| compound | symmetry | system | functional | remark | result |
|---|---|---|---|---|---|
| Y-doped wurtzite Al0.75Sc0.25N with Y on 16.7% of cation sites | - | (0001) thin film under -1% biaxial strain, one quasirandom Al28Sc12Y8N48 supercell | r²SCAN | not checked against measurements | piezoelectrically stiffened longitudinal sound velocity along the c axis 8.14 km s⁻¹ |
| TS structure for the gas-phase reaction between MoCl5 and Si(OCH3)(OSiH3)3 forming Mo(OSi(OSiH3)3)Cl4 with loss of CH3Cl | - | doublet path; second reactant: a molecular model of a methoxy group; surface modeled: silica | ωB97X-D3(BJ) | - | r_Mo–Cl (breaking bond) 2.46 Å; Mo–Cl Mayer BO (bond being broken) 0.72; r_C–O (breaking bond) 2.17 Å; C–O Mayer BO (bond being broken) 0.21; Mo-O distance (forming bond) 1.91 Å; Mayer bond order (MBO) of the Mo–O bond being formed 0.70 |
| dissociation of gaseous Re(OH)4 into Re(OH)3 and OH | - | - | PBE0-D3(BJ)//ωB97X-D3(BJ) | not checked against measurements | BDE(0 K) 3.28 eV |
| gaseous [GaCl2I]2 | - | - | PBE0-D3(BJ) | - | r_min(Ga–Cl), centre to ligand 2.116 Å; d_max(Ga-Cl), center to ligand 2.326 Å; r(Ga-I) between the central atom and the ligand 2.452 Å; IAO partial charge of the central Ga atom 0.57 e; Q_Bader of the central Ga 1.47 e; M–M distance, where M is the central atom 3.276 Å |
| adsorbed MoO2Br on β-phase Mo2N(001) with a mixed Mo–N termination | - | - | optB88-vdW//rev-vdW-DF2 | the same calculation in rev-vdW-DF2 missed its lab check | ΔE_ads (negative for stable adsorption) -5.46 eV; ΔE_form (ref. Mo(s), HBr(g), H2O(g), H2(g)) -4.06 eV |
| Ce-doped antipolar orthorhombic HfO2 (Pbca, 6.25% cation substitution, dopants filling neighboring cation planes one after another, planes normal to the polar-phase b axis) | - | supercell of Hf30Ce2O64, σ_ij = 0 for all components | r2SCAN+rVV10 | - | V per cation 33.37 Å³ |
| individual Ag atom on an uncovered GaN(10-10) substrate | - | - | transition-state theory on PBEsol with r2SCAN+rVV10's prefactor | the same calculation in r2SCAN+rVV10 missed its lab check on barriers | jump rate per path along the easiest diffusion direction at 25 °C 8.2e+06 s⁻¹; jump rate per path along the easiest diffusion direction at 100 °C 1e+08 s⁻¹; jump rate per path along the easiest diffusion direction at 250 °C 1.8e+09 s⁻¹; jump rate per path along the easiest diffusion direction at 400 °C 9e+09 s⁻¹ |
| amorphous mixed oxide of indium, gallium and zinc in the atomic proportions 4:2:3 | - | O atom (bonded to 2 In and 2 Zn at 2.00 to 2.21 Å), melt-quench model no. 1, without defects | LAK on r2SCAN geometries | such values missed their lab check; a learned potential made the glass | ¹⁷O quadrupole coupling C_Q (eQV_zz/h) 2.62 MHz |
| CNC(CH3)NC* fragmentation step giving CH3CNC* + CN* on an Ru(0001) slab | - | - | optB88-vdW//rev-vdW-DF2 | the same calculation in rev-vdW-DF2 missed its lab check | energy barrier for the surface reaction from the adsorbed initial state 1.50 eV |
| the gas-phase dissociative ionization e⁻ + NbF4(NHMe) → NbF4⁺ + NHMe + 2 e⁻ | - | - | ωB97M-V//ωB97X-D3(BJ) | not checked against measurements | minimum energy thermochemically required for the reaction at 0 K 11.49 eV |
| α-alumina | R-3c | zinc on the aluminum site (ZnAl), ground-state configuration in each charge state | HSE | the supercell may bias an open shell's anisotropy; not checked against measurements | lowest eigenvalue of the elastic dipole tensor in charge state 0 (positive for lattice expansion) 4.5 eV; middle principal value of the elastic dipole tensor P_ij at q = 0 (positive = expands the crystal) 7.6 eV; P_1 in the 0 charge state (elastic dipole principal values ordered P_1 ≥ P_2 ≥ P_3, positive for dilatation of the crystal) 9.5 eV |
| amorphous In-Zn mixed oxide with a molar In-to-Zn ratio of 1:3 | - | O atom (bonded to 2 In and 2 Zn; 3.88 Å from the defect) at interstitial H (charge +1; as a hydroxyl; nearest metals Zn at 2.3 Å, Zn at 2.4 Å, Zn at 2.5 Å, Zn at 2.6 Å and Zn at 2.7 Å) | LAK on r2SCAN geometries | such values missed their lab check; a learned potential made the glass; the sign means little, as η is near 1 | ¹⁷O quadrupole coupling C_Q (eQV_zz/h) 2.30 MHz |
| tungsten disilicide | I4/mmm | (1 0 2) surface plane, outer planes as cut: Si/Si/W/Si at depths of 0.0/0.4/0.8/1.2 Å, axes: 3.2 × 3.2 × 7.9 Å | optB88-vdW//rev-vdW-DF2 | not checked against measurements | surface energy (at mid-range chemical potentials) 2.46 J/m2 |
| CoCp(CO)2 adsorbed on hydroxylated hexagonal La2O3(0001), with 10.0 OH per nm² | - | molecular adsorbate, areal density 0.83 nm⁻² | r2SCAN+rVV10 | one of several forms of this termination; the surface is metastable, as it has a lower form; a bond of the surface opens | adsorbate charge state from Bader charge analysis (net charge, electron gain negative) -0.29 e; adsorption-induced change in vacuum level, ΔE_vac 0.72 eV |
| amorphous SiO2 with 4.1 OH per 100 Å² of surface | - | reaction O-[C5H15N2Si]* + Hf(NMe2)4 → O-Hf(NMe2)3* + [C5H15N2Si]NMe2 (Hf(NMe2)4 = tetrakis(dimethylamido)hafnium) at a full inhibitor layer of tris(dimethylamino)(methyl)silane (bound by SiMe(NMe2)3 + H* → SiC5H15N2* + C2H7N; 1.4 per nm²), 1.45 nm² supercell | HSE06-D3(BJ)//r2SCAN+rVV10 | not checked against measurements; one patch of a glass that a learned potential made; the slab has a lower form | ΔE, separated reactants → adsorbed products -0.17 eV |
| gaseous GaClI2 | - | name: chlorodiiodogallium | ωB97M-V without VV10//ωB97X-D3(BJ) | - | μ_tot 0.88 D |
| N-site Al in TiN(111)/o-phase Hf0.5Zr0.5O2/TiN(111) | - | at interface 1, in the electrode monolayer next to the oxide, with 6 Ti–defect bonds, 6.3×10¹³ cm⁻² | GGA-PBEsol | one site in one model; the defect moves or rebonds away from this site; includes another atom's leaving its site; includes a wider rearrangement of the stack; the oxide holds a little charge at the Fermi level; only its sign was checked against measurements | ΔΦ_e, positive for increasing effective work function 0.03 eV |
| GaSb | F-43m | cleavage on the (110) plane, cut between atomic planes 2.17 Å apart, with Ga and Sb outermost on both sides | r²SCAN | - | number of broken bonds per unit area 7.5 per nm²; constrained (uniaxial-strain) modulus M normal to the plane 104 GPa |
| amorphous HfO2 with 6.7 OH per 100 Å² of surface | - | inhibitor layer of trichloro(propyl)silane (bound by Si(nPr)Cl3 + H* → SiC3H7Cl2* + HCl), 1.19 nm² supercell | HSE06-D3(BJ)//r2SCAN+rVV10 | r2SCAN+rVV10 missed its lab check on layers' densities and losses; one patch of a glass that a learned potential made | saturation packing density, limited by available sites or by a loss of over 0.8 eV in energy gain relative to the first molecule 2.5 molecules per nm² |
| isolated neutral I–Cs diatomic system | - | head-on impact, CM-frame energies, lowest electronic state obtained | scalar-relativistic Hartree-Fock | not checked against measurements | minimum interatomic separation R_min in a collision at 1000 eV 0.758 Å; minimum interatomic separation R_min in a collision at 3000 eV 0.540 Å |
| clean Co(0001) | - | reaction MoO2Br2 → MoO2Br* + Br*, 0.84 nm² supercell | r2SCAN+rVV10 | this method missed its lab check on barriers; the adsorbed molecule has a nearly broken bond | energy barrier with respect to the adsorbed state 0.07 eV |
| clean Mo(110) | - | tricarbonyl(trimethylenemethane)ruthenium adsorbed on a full inhibitor layer of 3-hexyne (bound by hexyne → C6H9* + ½ H2; 3.3 per nm²), 1.54 nm² supercell | rev-vdW-DF2//r2SCAN+rVV10 | not checked against measurements | molecular adsorption energy (negative if bound) -0.43 eV |
| Cr substitutional at the Hf site of freestanding single-layer 1T-HfS2 | - | - | rev-vdW-DF2 | such values missed their lab check | (+1/-1) defect level above the top of the valence band -0.23 eV; (+1/-1) defect level below the bottom of the conduction band 1.45 eV; ε(+1/-1) vs. vacuum -6.75 eV |
| a free-standing (001) film of 6 cation layers cut from polar orthorhombic (Pca21) Hf0.5Zr0.5O2 | - | polar axis c, Hf and Zr in alternate planes, 1×2 cell, with 1 × (OH⁻ added on the positive face and H⁺ added on the negative face) per 53 Å² cell | r2SCAN+rVV10 | not checked against measurements; includes the effect of the field from its faces' net charge | surface excess energy per unit area relative to the parent crystal and gaseous H2O at 0 K, averaged over both sides 1.761 J/m2; formation energy relative to monoclinic P21/c bulk and gas-phase H2O at 0 K 523.8 meV per cation |